Computed values

compound  space group  case  method  calculated smallest direct gap [eV]  expt.
tetragonal WO₃  P4/nmm, #129  -  revPBE  0.606  WO3 (P21/c): smallest direct gap = 3.5 eV (direct optical gap, photoelectrochemical)
tetragonal Zr₃PbBa₂O₉  P4/mmm, #123  at a pressure of 5 GPa  HSE06@PBE  4.878  -
orthorhombic Ga₃P₂N  Cmc2₁, #36  uniaxial strain ε = +2.4% along [001]  vdW-DF-cx  1.230  -
trigonal GaB₂N₂P  P3m1, #156  at a pressure of 15 GPa  GW (G₀W₀@PBE)  2.684  -